Calculated properties

formula, space group, system, functional, remark, result
wurtzite GaN, P6_3mc, "Ca–Be complex (Ca_Ga–Be_Ga), in its lowest form at each charge", r2SCAN, not checked against measurements, "Ω_rel at q = 0 4.1 Å³; slope of the defect formation energy versus biaxial strain in the (001) plane (tensile positive) for charge state 0 -81 meV/%; rate of change of the formation energy with uniaxial-stress tensile strain along [100], q = 0, lowest value over orientations -71 meV/%; rate of change of the formation energy with uniaxial-stress tensile strain along [100], q = 0, highest value over orientations 46 meV/%"
a-In–Ga–Zn–O with cation ratio In:Ga:Zn = 1:1:2, -, "O atom (neighbours Ga at 1.86 Å (which has 3 O), Zn at 1.96 Å (4 O), Zn at 2.09 Å (5 O), Zn at 2.10 Å (4 O); 3.26 Å from the defect) at an O vacancy with one H 3.4 Å away (charge 0; as H on metal; the missing O was bonded to 2 Ga and 1 Zn; the metals nearest to the vacant site are Ga at 1.3 Å, Ga at 2.0 Å, Zn at 2.6 Å, Zn at 3.1 Å and Zn at 3.4 Å)", r2SCAN, a learned potential made the glass; this form is never the stable one in HSE06, s-like net spin within the atom's PAW radius 0.003 electrons; p-electron spin moment of the atom within its PAW sphere 0.059 electrons
the aqueous oxidation of the Si-Si bond of SiH(SiH3)2-SiH3 (a cluster model of silicon) by H2O2, -, "6 further explicit waters, etchant at 1 mol/L, an alternative to the lowest path found, one-step oxidation", ωB97M-V/C-PCM//B3LYP-D4, this method missed its lab check, Δ‡G at 25 °C (greatest increase from the reactants or any preceding local minimum) 134.4 kJ/mol
ordered Hf0.5Zr0.5O2, Pc, "La–Al complex (La_Hf–Al_Zr), polar orthorhombic phase, Hf and Zr in alternate (001) planes, charge -1, spin 1/2, about C1 symmetry, nucleus: Al with 5 O at 1.84 to 1.99 Å, part of the defect, 1.88 Å from the atom with the most spin", HSE06, this charge is never the stable one; the isotropic part lacks core polarization, ²⁷Al principal hyperfine constant A_ii (smallest in magnitude) -8.35 MHz; intermediate-magnitude principal value of the ²⁷Al hyperfine tensor -11.0 MHz; largest-magnitude principal value of the ²⁷Al hyperfine tensor -11.5 MHz
bare (110)-oriented GaAs substrate, -, "etch step *Ga + *AsH2 + HCl(g) → *Ga-Cl + AsH3(g) (HCl turning AsH2 into AsH3; once the site has reacted with 2 HCl), 1.35 nm² cell", HSE06-D3(BJ)//r2SCAN+rVV10, not checked against measurements; a better way to the gas may need less; a lower path may exist, "overall energy barrier (largest increase from any state to a subsequent one, including desorption) 1.48 eV"
"dangling bond on a Si atom bonded to three N, with S added, near the interface of SiO2 on Si3N4", -, 6.8 Å into the amorphous Si3N4 from interface 1, HSE06, one site in one model; a metastable level; the glass itself may hold the carrier; a lower structure may be missing; the passivant also bonds to other atoms; this method missed its lab check, -1/-2 CTL referenced to the VBM of amorphous Si3N4 3.51 eV
B on Si's site with added H near the interface of SiO2 on Si(001), -, 0.6 Å into the Si from interface 1, r2SCAN, one site in one model; this method missed its lab check, "Si-H bond length, charge state 0 1.487 Å; harmonic-approximation Si-H stretch wavenumber ν̃ at q = 0 2182 cm^-1; anharmonic ν(Si-H), q = 0 2107 cm^-1; harmonic Si–²H stretching frequency, charge state 0 1570 cm^-1; Si-D stretch frequency including anharmonicity, defect charge 0 1531 cm^-1"
a-InGaZnO4 terminated by OH at an areal density of 6.9 nm⁻², -, "band of the Al-O stretch of O bonded to Al and two Zn (one mode per cell) at the reacting site after the step O-AlCl2* + H2O → O-AlCl(OH)* + HCl (earlier: AlCl3 monomer binds at O-H and loses Cl as HCl), 1.2 nm² cell", PBEsol, "not checked against measurements; one small patch, and a learned potential made the glass; the product may have lower forms; rough, from few k-points", "integrated IR absorption intensity per cell, summed over both in-plane polarisations 160 km/mol"
monoclinic (P21/c) ZrO2 with Sn on 6.25% of the cation sites, -, "clamped to the polar phase's (001) plane at +2% biaxial strain, in its own lowest orientation, one quasi-random Zr30Sn2O64 cell", r2SCAN+rVV10, -, effective coordination number of Sn 6.2; average bond length of Sn 2.097 Å; effective coordination number of Zr 6.6; average bond length of Zr 2.139 Å; effective coordination number of O 3.4; average bond length of O 2.139 Å
β-Ga2O3, C2/m, "Li–N complex (Li_i–N_O), charge 0, on the O site with 4 Ga at 1.87 to 2.07 Å", r2SCAN, "such values missed their lab check, which had only other elements", Ga 2p binding energy shift relative to defect-free bulk in the initial-state approximation (single atom 3.8 Å from the defect centre) 0.19 eV
perovskite-type BaZrO3 with 1 Mg on the Zr sublattice and 1 vacancy on the O sublattice per 8 formula units, -, "lowest arrangement found, stress-free, space group Cm, pseudocubic axes a ≤ b ≤ c", PBEsol, "not checked against measurements; functionals disagree on whether it's polar; the cell is polar, so this may be a frozen ferroelectric's response; includes local shifts around the defects", formal-charge ionic polarization 5.1 μC/cm²
monoclinic HfO2, -, "H–Ca complex (H_i–Ca_Hf), charge 0, spin 1/2, about C1 symmetry, nucleus: Hf with 7 O at 2.07 to 2.16 Å, 2.07 Å from the atom with the most spin", HSE06, this charge is never the stable one; the isotropic part lacks core polarization, isotropic component of the ¹⁷⁷Hf hyperfine tensor -22.8 MHz; dipolar ¹⁷⁷Hf hyperfine coupling constant T (A∥ = a_iso + 2T) 0.84 MHz
amorphous indium gallium oxide with an atomic In:Ga ratio of 1:2, -, "O atom (bonded to 3 In and 1 Ga at 1.98 to 2.50 Å), defect-free, quenched sample 7", r2SCAN, such values missed their lab check; a learned potential made the glass, ¹⁷O quadrupolar coupling constant C_Q 3.97 MHz; quadrupolar asymmetry parameter η_Q 0.57
ordered Mg0.125Zn0.875Se, F-43m, "As in an interstitial position (As_i), an ordered alloy", G₀W₀@r2SCAN + r2SCAN relaxation energies, a lower state may be missing; the host's gap may be too narrow; not converged with the cell's size; not checked against measurements, transition level ε(1+/0) measured from the VBM 1.78 eV; transition level ε(0/1-) measured from the VBM 1.97 eV
amorphous In-Ga-Zn oxide (In:Ga:Zn = 2:1:2), -, "In atom (with a share of the trapped electrons; neighbours O at 2.10, 2.13, 2.21 and 2.36 Å; nearest metal In at 2.86 Å; 2.94 Å from the defect) at interstitial H (charge -1; as a hydroxyl; nearest metals In at 2.6 Å, Zn at 2.6 Å, Zn at 2.6 Å, In at 2.7 Å and In at 2.8 Å)", LAK on r2SCAN geometries, "such values missed their lab check, which had only other elements; a learned potential made the glass; it may ionize in a larger cell; metals trap two of the electrons, and in HSE06 such forms are almost never as stable as charge +1", indium-115 quadrupolar coupling C_Q 174 MHz; quadrupolar asymmetry parameter η_Q 0.14
"NH2 on the fluorinated (0001) surface of wurtzite ZnO, bridging F density 5.6 nm⁻²", -, "coverage 0.92 per nm², intact", RPBE-D3//r2SCAN+rVV10, "not checked against measurements; the gap nearly closes, so it's sensitive to the cell and method; the slab has an unscreened polarization field", adsorption energy E_ads (negative = exothermic) -1.26 eV
"sphalerite-type ZnO with Li and Sc occupying 4.17% and 4.17% of the cation sublattice, respectively", -, "stress-free, one quasi-random Zn44Li2Sc2O48 cell", PBEsol, not checked against measurements, "energy difference from the wurtzite phase, E − E_wurtzite 23.5 meV per formula unit"
clean InN(10-10) surface, -, "reaction SiH4(g) → SiH3* + H* (dissociative adsorption; SiH3 goes to the In atom and H to the N atom) at two top atoms that face each other across a trough (bare In and bare N), 1.61 nm² cell", rev-vdW-DF2//r2SCAN+rVV10, r2SCAN+rVV10 missed its lab check on barriers; a lower path may exist, activation energy from the adsorbed state 0.46 eV; transition-state energy relative to the separated reactants 0.08 eV; effective energy barrier (largest climb from any state to any later state on the path) 0.46 eV
amorphous SiO2 on amorphous InGaZnO4, -, Ga atom (bonded to 4 O at 1.81 to 1.95 Å; 3.4 Å from the defect's centre; 3.6 Å into the amorphous InGaZnO4 from the interface) at an O vacancy with 2 N in place of 2 O beside it (charge 0; 1.0 Å into the amorphous InGaZnO4 from the interface) in a stack, HSE06 ΔSCF, atoms' shifts narrowly missed their lab check; one small model of the interface; includes a wider rearrangement of the stack, Ga 2p core-level shift relative to the same atom in the defect-free structure 0.19 eV
vacant O site near the boundary between non-crystalline La2O3 and non-crystalline SiO2, -, "4.6 Å into the amorphous SiO2 from interface 2, at a site bonded to 2 Si", r2SCAN, one site in one model; one charge is only metastable; the defect moves or rebonds away from this site; includes a wider rearrangement of the stack; not converged with the cell's size; an unsure charge correction; the same calculation in HSE06 missed its lab check, +2/+1 CTL referenced to the VBM of amorphous La2O3 6.14 eV
GeH4 on substrate-free monolayer h-BN, -, "coverage 0.74 per nm², intact", r2SCAN+rVV10, not checked against measurements, adsorption energy E_ads (negative = exothermic) -0.20 eV
WSi2, I4/mmm, Sb migration by the interstitial mechanism, r2SCAN, not checked against measurements, barrier to migration parallel to the (001) plane 2.98 eV; upper limit on the migration energy for diffusion in all three dimensions 4.05 eV
H2O2(aq) + Sc(OH)2(NHScCl2(H2O))(H2O)(aq) → ScCl2(OOH)(H2O)(aq) + Sc(OH)2(NH2)(H2O)(aq), -, "undissociated molecules at 1 mol/L in pure water, no explicit solvent", LC-ωPBE-D3(BJ)/SMD//B3LYP-D4, checked against only a few measurements, Gibbs free energy of reaction at 25 °C -53.2 kJ/mol
lone H ad-atom on W(211), -, -, transition-state theory on r2SCAN+rVV10 with PBEsol's prefactor, this method missed its lab check on barriers; the slab's magnetism may be an artefact, "surface-diffusion hop rate per path, lowest-barrier direction, 25 °C 16 s⁻¹; surface-diffusion hop rate per path, lowest-barrier direction, 100 °C 4000 s⁻¹; surface-diffusion hop rate per path, lowest-barrier direction, 250 °C 2.3e+06 s⁻¹; surface-diffusion hop rate per path, lowest-barrier direction, 400 °C 8e+07 s⁻¹"